DFT results

DFT-PBEsol gives the band of the symmetric C-H stretch of CH3 bonded to C (mixed with the antisymmetric C-H stretch of CH2 bonded to two C; one mode per cell) at the reacting site after the step O-H* + Ru(EtCp)2 → O-Ru(EtCp)* + EtCpH on hydroxylated α-Al2O3(0001) surface with 15.3 bridging OH groups per nm² (cell area 1.4 nm²) (remark: not checked against measurements; the product may have lower forms; rough, from few k-points) an infrared intensity (per cell, summed over both in-plane directions) of 4.1 km/mol.

r2SCAN on r2SCAN+rVV10 geometries gives a C atom (bonded to H and 2 C; one of 4 alike) of intact adsorbed HfCp(NMe2)3 on bare CoSi2(111), ending in a Si-Co-Si trilayer (coverage 0.91 per nm²) (remark: partly dissociated, with a bond stretched by over 18%; the hole is probably overscreened in this small cell; a charge-transfer final state, so the main line may lie higher) a Bader charge of C (with the core hole, counting its charge) of -1.25 e and an adsorbate's gain of Bader electrons with the core hole (which overstates the charge transfer) of 0.67.

HSE06-D3(BJ)//r2SCAN+rVV10 gives the reaction O-SiH2(NHtBu)* + H2O → O-SiH2(OH)* + tBuNH2 (co-reactant's ligand exchange; following O-H* + SiH2(NHtBu)2 → O-SiH2(NHtBu)* + tBuNH2; the grafted Si is bonded to two O of the surface) on hydroxylated monoclinic-phase HfO2 (-111), OH site density 2.3 per nm² terminal plus 2.3 per nm² bridging (1.31 nm² surface cell) (remark: not checked against measurements) an adsorption energy before reaction (negative if bound) of -1.30 eV and a reaction energy (from the separated reactants to the separated products, at the best site found) of -0.32 eV.

PBEsol on HSE06 geometries gives a Sn–Al defect pair (Sn_Si–Al_Si) in low quartz (SiO2) (charge 0, spin 1/2, about C1 symmetry, nucleus: Si with 4 O at 1.61 to 1.62 Å, 3.68 Å from the atom with the most spin) (remark: HSE06, which gave the structure, may spread the hole too far; the isotropic part lacks core polarization) an isotropic ²⁹Si hyperfine coupling a of 11.7 MHz and an axial ²⁹Si hyperfine coupling b (A∥ = a + 2b) of -0.67 MHz.

RPBE//rev-vdW-DF2 predicts that the reaction CH* → C* + H* on Ni-terminated δ-Ni2Si(100) (axes b < a < c) precovered with 13.4 Si per nm² (surface cell area 1.05 nm²) has an activation barrier from the adsorbed reactant of 1.98 eV and an energy of the transition state less that on the clean surface, both relative to the gas of -0.12 eV.

HISS predicts that a Re-for-W substitution in 2H-WSe2 [#194] (N↑ − N↓ equivalent to 0 μB at q = +1 and 1 μB at q = 0) (remark: the carrier changes its orbital on the way; such barriers missed their lab check, and real ones can be far lower) has a Marcus capture barrier (electron capture at charge +1) of 0.05 eV, a classical capture barrier from the configuration-coordinate curves (hole capture at charge 0) of 0.42 eV and a Marcus capture barrier (hole capture at charge 0) of 0.45 eV.

DFT-PBEsol predicts that Hf0.5Zr0.5O2 in the orthorhombic Pbcn structure with 3.12% Ge and 3.12% Ce substitution on the cation sublattice (relaxed lattice parameters and positions (zero stress), one Hf15Zr15GeCeO64 SQS, no configurational averaging) (remark: not checked against measurements) has a shortest edge of the pseudocubic cell of 4.954 Å, a middle edge of the pseudocubic cell of 5.189 Å and a longest edge of the pseudocubic cell of 5.668 Å.

HISS gives W on Ga's site with added H near the interface of amorphous Al2O3 on amorphous InGa3Zn2O8 (0.6 Å into the amorphous InGa3Zn2O8 from interface 1) (remark: one site in one model; includes a wider rearrangement of the stack; an unsure charge correction; the passivant doesn't stay bonded at the defect; its depth differs with its charge; not checked against measurements) a binding energy (positive if bound) relative to a free H atom (charge +3 before and after) of 0.17 eV, a binding energy (positive if bound) relative to a free H atom (Fermi level at the VBM of amorphous InGa3Zn2O8) of 6.18 eV, a binding energy (positive if bound) relative to a free H atom (Fermi level at mid-gap of amorphous InGa3Zn2O8) of 4.27 eV and a binding energy (positive if bound) relative to a free H atom (Fermi level at the CBM of amorphous InGa3Zn2O8) of 2.36 eV.